Task: estimate the PET-MAD corrected by r²SCAN, by classical dynamics result for NaBaH3 (Pnma) (element: H, temperature: 600, vacancies: 2).
Answer: log₁₀ of the hydrogen self-diffusion coefficient (or its upper limit) from molecular dynamics with a DFT-corrected interatomic potential at 600 K with 2% of H sites vacant -5.34 cm²/s and log₁₀ of the 600 K H ionic conductivity σ (H vacancy fraction 2%, may be an upper limit) -0.07 log₁₀ of S/cm